amorphous form of InGaZnO<sub>4</sub>, O atom (bonded to 2 In and 2 Zn; 3.10 Å from the defect) at interstitial H (charge -1; as H on metal; nearest metals Zn at 1.6 Å, Zn at 1.7 Å, Zn at 3.0 Å, Ga at 3.1 Å and Zn at 3.2 Å) by LAK on r²SCAN geometries (remark: such values missed their lab check; a learned potential made the glass; usually not the lowest form at this charge) => ¹⁷O quadrupole coupling constant (C_Q) -3.04 MHz